* YCo₄Ge₆ (space group I4̄2m): r2SCAN 400–700 nm absorption cross section per volume of a sphere in water in the small-particle limit 8.9 μm²/μm³, 700–1350 nm absorption cross section per volume of a sphere in water in the small-particle limit 3.6 μm²/μm³
* LaNi2Si2 (space group P4/nmm): r2SCAN number of electrons in occupied 3p states per Si atom 3.0, centre of gravity of the occupied Si 3p states with respect to the Fermi energy -3.25 eV
* La4MgZn3 (space group Pmmm): r2SCAN interband ε2 at 0.5 eV 34, interband ε2 at 0.75 eV 26, interband ε2 at 1 eV 32, interband ε2 at 1.25 eV 35, interband ε2 at 1.5 eV 30, interband ε2 at 2 eV 22
* Ca₂Zn₅Si₃ (space group P4mm): r2SCAN real part of the dielectric function at 633 nm 5.7, imaginary part of the relative permittivity at 633 nm 19